* β-Si3N4(0001) functionalized with NH2 at 6.0/nm² and NH at 6.0/nm², band of the scissor of NH2 bonded to Hf and Si (mixed with the scissor of NH2 bonded to Hf; scissor of NH2 bonded to Si; 2 modes per cell) at the reacting site after the step N-HfCl(NH2)2* + NH3 → N-Hf(NH2)3* + HCl (earlier: HfCl4 binds at N-H and loses Cl as HCl, then NH3 replaces the grafted group's Cl with NH2, releasing HCl (twice)), 1.5 nm² cell: DFT (PBEsol) (remark: not checked against measurements; the product may have lower forms; rough, from few k-points) absolute IR intensity A per cell (E ∥ surface, both directions summed) 36 km/mol